First-principles data

HgGa2S4 in No. 40 by HSE (remark: doubtful: it includes the strain energy of another functional's geometry) -> total-energy difference E − E(ordered I-4) 53.59 meV/atom
CdSc2S4 in No. 1 by GGA-PBE (remark: doubtful: it includes the strain energy of another functional's geometry) -> total-energy difference E − E(ordered I-4) 11.70 meV/atom
LiCuGa2S4 in Aem2 by PET-OMat-S (machine-learned potential) -> total-energy difference E − E(ordered I-4) 41.34 meV/atom
InBiGaAlSb4 in No. 40 by r2SCAN+rVV10 (remark: doubtful: it includes the strain energy of another functional's geometry) -> total-energy difference E − E(ordered I-4) -0.967 meV/atom
Cu2InGaSe4 in No. 42 by AM05 (remark: doubtful: it includes the strain energy of another functional's geometry) -> total-energy difference E − E(ordered I-4) 0.421 meV/atom
SrCaZrTiO6 in No. 112 by r²SCAN -> total-energy difference E − E(ordered I-4) 14.78 meV/atom
In2YAlN4 in No. 42 by LDA -> total-energy difference E − E(ordered I-4) -14.10 meV/atom
ZnIn2S4 in No. 39 by LDA (remark: doubtful: it includes the strain energy of another functional's geometry) -> total-energy difference E − E(ordered I-4) 11.04 meV/atom
In2GaAlN4 in No. 39 by PET-OMat-S (machine-learned potential) -> total-energy difference E − E(ordered I-4) 8.239 meV/atom
ScInAl2N4 in I-42m by GGA-PBEsol -> total-energy difference E − E(ordered I-4) 32.60 meV/atom
HgIn2Te4 in No. 39 by HSE (remark: doubtful: it includes the strain energy of another functional's geometry) -> total-energy difference E − E(ordered I-4) 9.782 meV/atom
LiMnPO4 in No. 113 by LAK (remark: not the ground state; doubtful: it includes the strain energy of another functional's geometry) -> total-energy difference E − E(ordered I-4) 37.35 meV/atom